We ran PBEsol on Ta3VS10 (P-4) and found that its calculated density is 4.896 g cm⁻³, its mean nearest-neighbour (NN) spacing is 2.210 Å, its a is 7.985 Å, its cell parameter along the c axis is 4.864 Å and its average S-site bond length (first coordination sphere) is 2.273 Å.
When NaLiTa2O6 (Cmmm) is calculated with MACE-MPA-0 (machine-learned potential), the bulk modulus B0 is 144 GPa.
When HgPbSe2 (P4/mmm) (in the unit cell of HgPbS2) is calculated with PBEsol, the mean density of states in a window of roughly ±0.2 eV centred on EF is 0.232 states/eV per atom and the average Fermi velocity is 8.039 10⁵ m/s.
We ran AM05 on TiNbAl6 (Cmmm) (remark: doubtful: it includes the strain energy of another functional's geometry) and found that its ΔEf is -0.42 eV atom⁻¹.
When CaSnMoO6 (P312) is calculated with PBEsol, the εs is 25.4.
When CuAu-I AlGaAs2 (uniaxial strain ε = -0.5% along [100]) is calculated with GFN1-xTB (tight binding), the cell volume per atom is 22.8 A^3/atom.
We ran PBE on Zn2STe (P3m1) and found that its cell volume per atom is 25.4 A^3/atom.
We ran revPBE+SOC on PtAl2 (Fm-3m) (in the unit cell of PtIn2) and found that its mean density of states in a window of roughly ±0.2 eV centred on EF is 0.468 states/eV per atom and its average Fermi velocity is 8.713 10⁵ m/s.
When InLiO (P4/mmm) (at 2.5 GPa) is calculated with LDA (remark: without LO-TO splitting), the ω_max(Γ) is 392 1/cm.
When TiNbRu2 (P4/mmm) (uniaxial strain ε = -0.75% along [110]) is calculated with PBEsol, the cell volume per atom is 14.7 A^3/atom.
When Mg4GeSiO8 (P3m1) is calculated with rigid-ion Morse (force field), the stiffness matrix element C44 is 59.35 GPa, the Hill-averaged Poisson ratio is 0.304, the polycrystalline longitudinal sound velocity is 7.094 km/s, the aggregate shear-wave velocity VS is 3.762 km/s and the elastic Debye temperature θD is 561.2 K.
We ran PBEsol on SrLaZnSbO6 (F-43m) (remark: doubtful) and found that its direction-averaged hole mass mh (harmonic mean) is 0.645 m0.
We ran PBE on Zn3InGaO6 (R3m) and found that its cell volume per atom is 12.3 A^3/atom.
When tetragonal γ-LiAlO2 is calculated with PBE, the direction-averaged hole mass mh (harmonic mean) is 2.463 m0.
We ran GFN1-xTB (tight binding) on SnSi3 (R3m) (uniaxial strain ε = +0.5% along [11-20]) and found that its lowest optical-branch frequency at the BZ center (negative for an imaginary mode) is 56.97 1/cm.
We ran AM05 on a 2D form of CuC2N2Se2 (in the unit cell of CuC2N2S2) and found that its mean density of states in a window of roughly ±0.2 eV centred on EF is 0.584 states/eV per atom.